Calculations on Y/V co-substituted anatase TiO2 with 1 Y and 1 V on the Ti sublattice per 16 f.u. (energetically preferred among sampled configurations, mechanically free, P1 structure) with r²SCAN+rVV10 (remark: not checked against measurements) yield an effective coordination number of V of 4.5, a maximum deviation of vanadium from its ideal crystallographic position of 0.34 angstrom, a ⟨Y–X⟩ bond length of 2.189 angstrom, a shortest Y–X bond (X = any bonded atom) of 2.118 angstrom, an effective coordination number of Y of 5.8 and a maximum deviation of yttrium from its ideal crystallographic position of 0.08 angstrom.